Computed values

TiB2 [P6/mmm], point defect Re_Ti by optB86b-vdW on r2SCAN geometries (remark: not checked against measurements; may not be converged with the cell's size) → solution energy of Re relative to bulk Re and bulk Ti 3.17 eV